With DFT (r2SCAN), we obtain for Mg2PtCu (Pmmm) a computed bandgap of 0.00 eV.